Relaxed structures from a DFT study of the reaction Cu(P(CH3)3)(Cp)* → Cu(cyclo[CCHCHCHCH])(P(CH3)3)* + H* on Al-terminated θ-CuAl2(001) precovered with 16.4 H per nm²

They can include metastable forms and reference structures, such as a clean host or a free molecule. Learned potentials proposed many of the starting structures, and made any amorphous part.

A slab (Al80Cu30H30), relaxed in rev-vdW-DF2 with the first 60 atoms held:
140
Lattice="13.5152 0 0 0 13.5152 0 0 0 27.5" pbc="T T F"
Al 2.275 0.068 6
Al 5.474 0.428 6
Al 13.447 2.275 6
Al 3.131 2.635 6
Al 7.681 2.771 6
Al 10.88 3.131 6
Al 5.338 4.978 6
Al 8.537 5.338 6
Al 13.087 5.474 6
Al 2.771 5.834 6
Al 10.744 7.681 6
Al 0.428 8.041 6
Al 4.978 8.177 6
Al 8.177 8.537 6
Al 2.635 10.384 6
Al 5.834 10.744 6
Al 10.384 10.88 6
Al 0.068 11.24 6
Al 8.041 13.087 6
Al 11.24 13.447 6
Cu 0 0 7.218
Cu 9.461 1.352 7.218
Cu 5.406 2.703 7.218
Cu 1.352 4.055 7.218
Cu 10.812 5.406 7.218
Cu 6.758 6.758 7.218
Cu 2.703 8.109 7.218
Cu 12.164 9.461 7.218
Cu 8.109 10.812 7.218
Cu 4.055 12.164 7.218
Al 3.987 0.924 8.435
Al 7.186 1.284 8.435
Al 11.736 1.419 8.435
Al 1.419 1.779 8.435
Al 9.393 3.627 8.435
Al 12.591 3.987 8.435
Al 3.627 4.122 8.435
Al 6.826 4.482 8.435
Al 1.284 6.33 8.435
Al 4.482 6.69 8.435
Al 9.033 6.826 8.435
Al 12.232 7.186 8.435
Al 6.69 9.033 8.435
Al 9.889 9.393 8.435
Al 0.924 9.529 8.435
Al 4.122 9.889 8.435
Al 12.096 11.736 8.435
Al 1.779 12.096 8.435
Al 6.33 12.232 8.435
Al 9.529 12.591 8.435
Cu 0 0 9.653
Cu 9.461 1.352 9.653
Cu 5.406 2.703 9.653
Cu 1.352 4.055 9.653
Cu 10.812 5.406 9.653
Cu 6.758 6.758 9.653
Cu 2.703 8.109 9.653
Cu 12.164 9.461 9.653
Cu 8.109 10.812 9.653
Cu 4.055 12.164 9.653
Al 2.294 0.151 10.741
Al 0.399 7.946 10.74
Al 5.026 8.236 10.662
Al 2.49 10.423 10.725
Al 3.136 2.616 10.844
Al 10.799 3.161 10.842
Al 8.513 5.259 10.811
Al 13.083 5.462 10.815
Al 8.147 8.567 10.838
Al 5.871 10.753 10.814
Al 11.202 13.382 10.808
Al 5.413 0.465 10.858
Al 13.401 2.291 10.878
Al 7.657 2.718 10.854
Al 5.285 4.939 10.862
Al 2.616 5.846 10.93
Al 10.693 7.665 10.886
Al 10.361 10.836 10.876
Al 13.338 11.317 10.938
Al 7.986 13.068 10.898
Cu 13.486 0.07 12.108
Cu 9.411 1.244 12.086
Cu 5.417 2.677 12.145
Cu 1.317 3.994 12.127
Cu 10.773 5.411 12.102
Cu 6.689 6.66 12.078
Cu 2.642 8.109 12.067
Cu 12.104 9.336 12.105
Cu 8.113 10.799 12.145
Cu 4.004 12.061 12.1
Al 4.287 9.697 12.796
Al 4.365 6.638 12.86
Al 0.946 9.516 12.928
Al 1.703 12.1 12.888
Al 11.637 1.443 13.075
Al 12.539 4.099 13.114
Al 8.91 6.876 13.055
Al 6.249 12.245 13.119
Al 3.522 4.007 13.163
H 9.922 2.13 13.303
H 7.186 7.547 13.305
H 4.535 12.952 13.322
Al 7.326 1.576 13.416
Al 1.263 1.807 13.366
Al 6.624 4.499 13.37
Al 11.988 7.153 13.372
Al 9.992 9.669 13.407
Al 9.368 12.602 13.353
H 8.234 3.858 13.481
H 12.764 9.719 13.515
H 10.985 11.952 13.498
H 0.188 7.008 13.573
H 2.767 1.003 13.651
H 6.777 0.041 13.969
Al 4.306 1.605 14.049
H 12.134 2.747 14.046
H 4.055 5.427 14.022
Al 1.075 5.615 13.955
H 9.412 8.154 13.971
H 5.374 9.223 14.003
H 1.411 10.803 14.009
Al 9.655 4.518 14.092
Al 7 9.859 14.114
Al 12.41 12.628 14.094
H 11.572 0.551 14.584
H 3.512 3.107 14.627
H 13.086 4.883 14.565
H 8.829 5.968 14.552
H 6.21 11.35 14.609
H 0.747 1.961 14.884
H 7.568 2.108 14.906
H 6.231 4.742 14.903
H 11.52 7.311 14.897
H 10.268 10.195 14.894
H 8.945 12.832 14.882
H 1.921 5.889 15.274
H 4.811 0.948 15.406
H 10.224 3.85 15.415
H 12.992 11.932 15.395
H 7.533 9.184 15.45
